r2SCAN run on MnCo2Ga5 in P4_2/mmc, tetragonal finished: ρ_calc = 7.06 g/cm^3, cohesive energy Ec = 3.21 eV/atom, total density of states (TDOS) at EF = 0.49 per eV per atom
r2SCAN run on Y2Th5O13 in P1, triclinic finished: ρ_calc = 8.51 g/cm^3, cohesive energy Ec = 7.78 eV/atom